Calculated properties

According to r2SCAN, tungsten replacing molybdenum (site 2 of 4) in Mo<sub>7</sub>V in P4/mmm (1 in 28) has a substitution energy of -0.02 eV. At the PBEsol level, sulfur replacing arsenic (site 4 of 6) in Al<sub>4</sub>InBAs<sub>6</sub> in P3m1 (1 in 24) (remark: doubtful) shows a substitution energy of -0.05 eV. At the PET-MAD-S 1.6 (machine-learned potential) level, Sn substituting for Mg (13-fold site) in Mg4CuIn in C2/c (1 in 16) shows a substitution energy of 0.20 eV. At the PBEsol level, Ga substituting for V in A15 V3Au in Pm-3n (1 in 24) shows a substitution energy of -0.28 eV.